Computed values

| Compound | Symmetry | Functional | Lightness (L*) | a* value | CIELAB b* | C*_ab |
|---|---|---|---|---|---|---|
| BaAu10Bi | No. 47 | r²SCAN | 79 | 1 | 7 | 7 |